Computed values

the gas-phase reaction [Zn(vinyl)Cl]2 → 2 Zn(vinyl)Cl
functional: ωB97M(2)//PBE0-D3(BJ)
remark: not checked against measurements
enthalpy of dissociation at 298 K: 72.9 kJ mol⁻¹

a-SiO₂ with an OH site density of 4.1 sites/nm², reaction [C2H3O2]* + TiCl4 → Cl* + [C2H3O2]TiCl3 at a full inhibitor layer of acetic acid (bound by AcOH + OH* → C2H3O2* + H2O; 3.4 per nm²), 1.45 nm² surface unit cell
functional: ωB97M-V//r²SCAN+rVV10
remark: not checked against measurements; an unconfirmed saddle; one patch of a glass that a learned potential made; the slab has a lower form
transition-state energy referenced to the reactants at infinite separation: 0.45 eV
activation energy from the adsorbed state: 1.32 eV

CH₃C(CH)CHC(CH₂)CH₃* dissociation to CH₃C(C)CHC(CH₂)CH₃* + H* at the (0001) surface of ruthenium
functional: rev-vdW-DF2
remark: this method missed its lab check
activation barrier relative to the adsorbed reactant: 0.18 eV

a free-standing (001) film of 6 cation layers cut from monoclinic (P21/c) ZrO2, with 2 H2O taken up on each face per 27 Å² cell
functional: r²SCAN+rVV10
remark: the same calculation in HSE06 missed its lab check; sensitive to the arrangement of H; the k-mesh can miss a band edge
ionization energy from the bulk VBM averaged over both surfaces: 6.39 eV

gas-phase dipolar dissociation e⁻ + Fe(CO)₄(PH₃) → Fe(CO)₄⁻ + PH₃⁺ + e⁻
functional: PBE0-D3(BJ)//ωB97X-D3(BJ)
remark: not checked against measurements; the double hybrid and the other functionals disagree
thermochemical threshold at 0 K: 8.85 eV

a-InGaZnO₄ model prepared by cooling at 270 K/ps, O atom (bonded to 1 Ga and 2 Zn at 1.80 to 1.97 Å), pristine, quenched model 3
functional: DFT (r2SCAN)
remark: such values missed their lab check; a learned potential made the glass
C_Q (e²qQ/h) of ¹⁷O: 4.02 MHz
quadrupolar asymmetry parameter ηQ: 0.73

AlHI₂/γ-TiAl(110) (Al-terminated)
functional: optB88-vdW//rev-vdW-DF2
remark: the same calculation in rev-vdW-DF2 missed its lab check on binding energies
ΔG_ads (harmonic approximation, 200 °C, 10 Pa): -0.87 eV
ΔG_ads (harmonic approximation, 300 °C, 10 Pa): -0.60 eV
ΔG_ads (harmonic approximation, 400 °C, 10 Pa): -0.32 eV

the gas-phase reaction Mg(allyl)2 → Mg(allyl) + allyl
functional: ωB97M-V//PBE0-D3(BJ)
remark: not checked against measurements
bond dissociation enthalpy at 298 K: 225.2 kJ mol⁻¹
Gibbs free energy of reaction at 298 K and 1 bar: 175 kJ mol⁻¹
Gibbs free energy of reaction at 500 K and 1 bar: 139 kJ mol⁻¹
Gibbs free energy of reaction at 700 K and 1 bar: 103 kJ mol⁻¹